Q: What does r²SCAN+rVV10 give for orthorhombic BaCS₃ (Pnma, #62)?
A: The volume is 24.5 Å³ per atom.